First-principles data

GdAgGe (space group P-62m), gadolinium-155 Mössbauer spectra by DFT-r2SCAN -> isomer shift against a source in SmPd3 (Gd) 0.48 mm/s, field gradient's asymmetry (Gd) 0.43
Li5AtCl4 (space group P3m1) by r2SCAN shifted to the HSE06 gap+SOC -> refractive index at long wavelengths 1.71, electronic permittivity 2.91, refractive index at 589 nm 1.74, birefringence at long wavelengths 0.006, birefringence at 589 nm 0.003, onset of direct absorption at 1 per μm 4.02 eV
C$_{13}$H$_{15}$Fe$_{2}$O$_{6}$PS$_{2}$ (space group P-1) by r2SCAN+rVV10 -> energy above hull 259 meV/atom, cohesive energy 4.78 eV/atom, density 1.88 g/cm³
Sr$_{3}$Pd$_{4}$Sn$_{4}$ (space group Immm) by DFT-r2SCAN -> permittivity at 633 nm (ε1) -6.2, permittivity at 633 nm (ε2) 8.7
MgWIr$_{2}$ (space group P4/mmm) by DFT-r2SCAN -> colour CIELAB (L*) 82, colour CIELAB (a*) 1, colour CIELAB (b*) 5, colour CIELAB (C*) 5
Cs2MnPdBr6 (space group Fm-3m) by r2SCAN+U+rVV10 -> mean spins with what they induce (Mn) 4.8 μB, mean spins with what they induce (Pd) 1.6 μB
Tl$_{2}$In$_{2}$SnI$_{6}$ (space group C2/m) by r2SCAN+rVV10 -> mean Bader basin volume (Tl) 33.3 Å³, mean Bader basin volume (In) 32.0 Å³, mean Bader basin volume (Sn) 25.6 Å³, mean Bader basin volume (I) 50.2 Å³
Ba8RhP3I4 (space group R-3m) by r2SCAN+rVV10 -> energy above hull 0.0 meV/atom, cohesive energy 4.03 eV/atom, density 4.78 g/cm³, formation energy with spin-orbit coupling -1.522 eV/atom